Computed values

formula	space group	functional	remark	result
Ta4ZnB	P4/mcc	r2SCAN	-	Ta 5d partial density of states at the Fermi level per eV per Ta atom 0.61; Zn 3d partial density of states at the Fermi level per eV per Zn atom 0.031; B 2p partial density of states at the Fermi level per eV per B atom 0.086
CaPd5Sn3	Cmcm	r2SCAN	-	real part of the dielectric function at 633 nm -8.2; imaginary part of the dielectric function at 633 nm 17
C11H11CaNO7	P-1	r²SCAN+rVV10 shifted to the HSE06 gap	-	energy at which direct absorption first reaches 1 per micrometre 3.06 eV; calculated blueshift of the absorption onset from the bandgap 0.02 eV; energy at which direct absorption first reaches 10 per micrometre 3.43 eV; α at 589 nm (direct transitions only) 0.00 per μm; ideal solar cell efficiency η (thickness L = 0.5 μm, direct absorption) 2.4 %
Ba6RhPd	P-31c	r2SCAN	-	magnetization 0.015 T; spin polarisation at the Fermi level -2 %
La4 P1 S2 Se1	P2/m	r²SCAN+rVV10	metallic, and in good metals electrons carry most of the heat	B/G 1.83; compressional wave velocity 4.97 km s⁻¹; shear wave velocity 2.79 km s⁻¹; Debye sound velocity vD 3.11 km s⁻¹; T_Debye 310 K; minimal lattice thermal conductivity (k_min) 0.66 W/mK
B2 Ir3 Sc1	P6/mmm	r2SCAN	-	average atomic basin volume of scandium from Bader analysis 11.3 Å^3; average atomic basin volume of iridium from Bader analysis 17.7 Å^3; average atomic basin volume of boron from Bader analysis 6.4 Å^3
Nb2 Ni3 Zn1	Fmmm	r2SCAN	-	λ at the reflectance dip 610 nm; dip reflectance 56 %
Nb1 Rh1 Ru1 Zn1	F-43m	r2SCAN	-	colour parameter L* 78; CIELAB a* 3; CIELAB b* (+ yellow, − blue) -5; metric chroma C*ab 6
CoIr	C2/m	r2SCAN	-	mean Bader charge on cobalt atoms 0.40 e; mean Bader charge on iridium atoms -0.40 e
Au1 Pd4 Se8	F-43m	r2SCAN	-	reflectivity at 450 nm 48 %; reflectivity at 550 nm 53 %; reflectivity at 633 nm 52 %; reflectivity at 650 nm 52 %
Cu3 Ni2 Rh4	C2/m	r2SCAN	-	magnetic moment 0.61 μB/atom
Co5 Sc1 Ti4	P4/mmm	r2SCAN	-	number of electrons in occupied 3d states per Sc atom 2.0; band center ε_3d − EF of occupied Sc states -2.06 eV; number of electrons in occupied 3d states per Ti atom 2.9; band center ε_3d − EF of occupied Ti states -2.35 eV; number of electrons in occupied 3d states per Co atom 7.8; band center ε_3d − EF of occupied Co states -2.51 eV
As1 Pd1	Pnma	r2SCAN	-	As-site Vzz 4.88 ×10²¹ V/m²; As quadrupolar asymmetry parameter ηQ 0.47; magnitude of the As quadrupole coupling constant 36.7 MHz; highest zero-field quadrupole resonance frequency of the As nuclei 19.0 MHz
Al5 Pd1 Zr1	P4/mmm	r2SCAN	-	formation enthalpy -0.55 eV atom⁻¹
Mn1 O6 Sr2 Ta1	C2/m	r²SCAN+U	-	dNN(Mn–O) 1.93 Å; dNN(Ta–O) 1.96 Å; dNN(Sr–O) 2.51 Å
Ni4 Pt1 Zn1	Cmmm	r2SCAN	metallic, and in good metals electrons carry most of the heat	B/G 2.44; compressional wave velocity 5.18 km s⁻¹; shear wave velocity 2.67 km s⁻¹; Debye sound velocity vD 2.99 km s⁻¹; T_Debye 391 K; minimal lattice thermal conductivity (k_min) 1.1 W/mK